DFT results

With r2SCAN (VASP, relaxed), we obtain for substitutional As on Si site 4 (6 Ti and 2 Si neighbors) in the film of the amorphous Ti0.50Si0.50/Si contact (sample 15) an E_seg relative to the bulk of -1.39 eV, a change in electron Schottky barrier height of -0.0938 eV and a dopant-induced volume change ΔV of 3.97 Å3.
With r2SCAN (VASP, relaxed, force limit: 0.01), we obtain for B for Si in plane 4 (site 2, with 3 Ge and 1 Si as neighbours) at a contact of amorphous Ti0.33(Si,Ge)0.67 on Si0.5Ge0.5, sample 4 an E_seg relative to the bulk of -0.256 eV, a change in electron Schottky barrier height of 0.686 eV and a dopant-induced volume change ΔV of -10.0 Å3.
Calculations on Se for Si in the film (site 4, with 4 Ti, 1 Ge and 1 Si as neighbours) at a contact of amorphous Ti0.50(Si,Ge)0.50 on Si0.5Ge0.5, wide sample 1 with PET-MAD (a learned potential, unrelaxed) yield an E_seg relative to the bulk of -2.16 eV.
Calculations on silicon contacted by amorphous Ti0.33Si0.67 (sample 4) with Sn in place of Si at site 4 of plane 5 (4 neighboring Si atoms) with r2SCAN (VASP, relaxed) yield an E_seg relative to the bulk of -0.0595 eV, a change in electron Schottky barrier height of -0.0161 eV and a dopant-induced volume change ΔV of 6.79 Å3.